First-principles data

Compound, Symmetry, Method, Remark, Result, lab value
Y2HfS5, C2/c, DFT-HSE06, -, computed least direct gap 2.93 eV; computed band gap with spin-orbit coupling 2.66 eV, -
LaTiF7, P21, DFT-HSE06, -, computed least direct gap 6.70 eV; computed band gap with spin-orbit coupling 6.68 eV, -
Li4MgSb2, R-3m, DFT-HSE06, -, computed least direct gap 1.41 eV; density 3.52 g/cm³; energy above competing phases 39 meV/atom, -
Ga3Mo2S7, No. 174, DFT-HSE06, -, computed least direct gap 2.29 eV, -
KPtAsS2, No. 4, DFT-HSE06, -, computed least direct gap 2.69 eV, -
Fr2Mo2O7, No. 2, DFT-HSE06, -, computed least direct gap 5.63 eV, -
Bi2SnTeO8, No. 2, DFT-HSE06, -, computed least direct gap 4.31 eV; computed band gap with spin-orbit coupling 4.04 eV; density 8.22 g/cm³; energy above competing phases -13 meV/atom, -
BaBr2, No. 164, DFT-HSE06, -, computed least direct gap 5.45 eV; computed band gap with spin-orbit coupling 5.35 eV, -
Ca2ErTaO6, R3, DFT-HSE06, 4f levels left out, computed least direct gap 6.42 eV, -
Sc2Th2O7, No. 227, DFT-HSE06, -, computed least direct gap 4.79 eV, -
Tl8Al4Si2Te3Se11, No. 1, DFT-HSE06, -, computed least direct gap 1.95 eV; computed band gap with spin-orbit coupling 1.58 eV, -
TmLuO2(O2), P21/m, DFT-HSE06, 4f levels left out, computed least direct gap 5.96 eV, -
AgPtO(AsO4), No. 15, r²SCANh, -, computed least direct gap 1.01 eV; density 7.73 g/cm³; energy above competing phases 71 meV/atom, -
GaCrO4, Cmcm, r²SCAN+U, -, computed least direct gap 0.50 eV, -
MgCdZn2S4, No. 82, DFT-HSE06, -, computed least direct gap 3.22 eV; computed band gap with spin-orbit coupling 3.20 eV, -
BiW2Se3SBr2Cl, No. 2, DFT-HSE06, -, computed least direct gap 1.79 eV, -
Sr5O4(O2), No. 12, DFT-HSE06, -, computed least direct gap 4.86 eV; density 4.91 g/cm³; energy above competing phases 38 meV/atom, -
SiTeS, No. 14, DFT-HSE06, -, computed least direct gap 2.75 eV; computed band gap with spin-orbit coupling 2.64 eV, -
sulvanite-type Cu3TaS4, P-43m, HSEsol, -, computed least direct gap 3.46 eV; density 5.04 g/cm³; energy above competing phases -71 meV/atom, -
Mg3S3Cl4, Cm, DFT-HSE06, -, computed least direct gap 3.02 eV, -
Li2IrO3, No. 12, DFT-HSE06, -, computed least direct gap 1.36 eV; computed band gap with spin-orbit coupling 1.09 eV, -
AgF, No. 194, DFT-HSE06, -, computed least direct gap 2.07 eV, "AgF (Fm-3m): smallest direct gap = 4.63 eV (single crystal, direct transition at zone centre)"
ZnGeTeO6, No. 149, DFT-HSE06, -, computed least direct gap 4.12 eV; computed band gap with spin-orbit coupling 3.97 eV, -
CaMg3Ni2H8, No. 4, DFT-HSE06, -, computed least direct gap 2.46 eV, -
BeAl2GeN4, No. 82, DFT-r2SCAN, -, computed least direct gap 3.85 eV, -
Yb5(PO4)3(OH), No. 173, DFT-HSE06, -, computed least direct gap 2.12 eV, -
Zn6PdO8, Fm-3m, DFT-HSE06, -, computed least direct gap 3.00 eV; computed band gap with spin-orbit coupling 2.97 eV; density 6.66 g/cm³; energy above competing phases 96 meV/atom, -
Ba3H2Si2O6, No. 31, DFT-HSE06, -, computed least direct gap 6.58 eV, -
TlSiTe2, P-421c, r²SCAN+rVV10, -, computed least direct gap 1.55 eV, -
CdC2O4, P21/c, DFT-HSE06, -, computed least direct gap 5.18 eV; computed band gap with spin-orbit coupling 5.09 eV, -
AuAlF8, No. 2, DFT-HSE06, -, computed least direct gap 3.65 eV, -
Ag2PbAl2Sn3S8, No. 14, DFT-HSE06, -, computed least direct gap 1.84 eV; computed band gap with spin-orbit coupling 1.62 eV, -